First-principles data

With LAK on r2SCAN geometries, we obtain for a Zn atom (bonded to 4 O; 3.19 Å from the defect) at two interstitial H from a split H2 (charge 0; as one H on metal and a hydroxyl; the metals nearest to either H are Zn at 1.6 Å, Zn at 2.4 Å, Zn at 2.5 Å, In at 2.6 Å and In at 2.7 Å) in a-InZnO (In:Zn = 1:5) (remark: such values missed their lab check; a learned potential made the glass; includes a lasting rearrangement of the glass) a C_Q(⁶⁷Zn) of -27.1 MHz.
With r²SCAN, we obtain for a Zn atom (bonded to 4 O; 3.83 Å from the defect) at an O vacancy (charge +2; the missing O was bonded to 3 In and 1 Zn; nearest metals In at 2.2 Å, Zn at 2.2 Å, In at 2.5 Å, In at 2.5 Å and Zn at 3.2 Å) in a-InZnO (In:Zn = 1:2) (remark: such values missed their lab check; a learned potential made the glass; includes a lasting rearrangement of the glass) a C_Q(⁶⁷Zn) of 20.8 MHz and an asymmetry parameter η of the electric field gradient tensor of 0.75.
Calculations on a Zn atom (bonded to 4 O; 2.42 Å from the defect) at interstitial H (charge -1; as a hydroxyl; nearest metals Zn at 2.4 Å, Zn at 2.4 Å, Zn at 2.5 Å, Ga at 2.6 Å and Zn at 2.8 Å) in a-GaZnO (Ga:Zn = 1:5) with HSE06 on r2SCAN geometries (remark: such values missed their lab check; a learned potential made the glass; metals trap two of the electrons, and in HSE06 such forms are almost never as stable as charge +1) yield a C_Q(⁶⁷Zn) of 19.2 MHz.
With HSE06 on r2SCAN geometries, we obtain for a Zn atom (bonded to 4 O at 1.93 to 2.14 Å) in a-InZnO (In:Zn = 1:3) (non-defective cell, melt-quench realization 7) (remark: such values missed their lab check; a learned potential made the glass) a C_Q(⁶⁷Zn) of 20.9 MHz.
With r²SCAN, we obtain for a Zn atom (bonded to 5 O; to 4 O without the defect; 3.97 Å from the defect) at an O vacancy (charge 0; the missing O was bonded to 1 Ga and 3 Zn; nearest metals Ga at 1.4 Å, Zn at 1.6 Å, Zn at 2.2 Å, Zn at 2.3 Å and Zn at 3.2 Å) in a-GaZnO (Ga:Zn = 1:2) (remark: such values missed their lab check; a learned potential made the glass) a C_Q(⁶⁷Zn) of 14.0 MHz and an asymmetry parameter η of the electric field gradient tensor of 0.60.
With HSE06 on r2SCAN geometries, we obtain for a Zn atom (bonded to 5 O at 1.96 to 2.23 Å) in a-GaZnO (Ga:Zn = 2:1) (non-defective cell, melt-quench realization 3) (remark: such values missed their lab check; a learned potential made the glass) a C_Q(⁶⁷Zn) of 23.8 MHz.
With r²SCAN, we obtain for a Zn atom (bonded to 4 O; 3.05 Å from the defect) at an O vacancy (charge 0; the missing O was bonded to 3 In; nearest metals In at 1.9 Å, In at 2.0 Å, In at 2.5 Å, Zn at 3.0 Å and Zn at 3.1 Å) in a-InZnO (In:Zn = 2:1) (remark: such values missed their lab check; a learned potential made the glass) a C_Q(⁶⁷Zn) of -17.7 MHz and an asymmetry parameter η of the electric field gradient tensor of 0.79.
With HSE06 on r2SCAN geometries, we obtain for a Zn atom (bonded to 4 O; to 5 O without the defect; 2.60 Å from the defect) at an O vacancy holding two H (charge +2; as one H on metal and a hydroxyl; the missing O was bonded to 1 Ga and 3 Zn; nearest metals Ga at 1.6 Å, Zn at 2.1 Å, Zn at 2.1 Å, Zn at 2.6 Å and In at 3.4 Å) in amorphous indium gallium zinc oxide with an atomic ratio of In:Ga:Zn = 1:3:6 (remark: such values missed their lab check; a learned potential made the glass) a C_Q(⁶⁷Zn) of 15.1 MHz.
With r²SCAN, we obtain for a Zn atom (bonded to 4 O; 3.33 Å from the defect) at an O vacancy with one H 3.7 Å away (charge +1; as H on metal; the missing O was bonded to 3 In and 2 Zn; the metals nearest to the vacant site are Zn at 2.2 Å, In at 2.2 Å, In at 2.3 Å, In at 2.5 Å and Zn at 2.5 Å) in amorphous indium gallium zinc oxide with an atomic ratio of In:Ga:Zn = 2:1:3 (remark: such values missed their lab check; a learned potential made the glass) a C_Q(⁶⁷Zn) of 16.4 MHz and an asymmetry parameter η of the electric field gradient tensor of 0.11.
Calculations on a Zn atom (neighbours O at 1.97, 2.03 and 2.14 Å; H at 1.55 Å; nearest metal Ga at 2.90 Å; 1.55 Å from the defect) at interstitial H (charge -1; as H on metal; nearest metals Zn at 1.6 Å, Zn at 2.2 Å, Zn at 2.4 Å, Zn at 2.8 Å and Ga at 2.8 Å) in amorphous Ga-Zn oxide (Ga:Zn = 1:1) with r²SCAN (remark: such values missed their lab check; a learned potential made the glass; usually not the lowest form at this charge; includes a lasting rearrangement of the glass; the sign means little, as η is near 1) yield a C_Q(⁶⁷Zn) of -30.4 MHz and an asymmetry parameter η of the electric field gradient tensor of 0.95.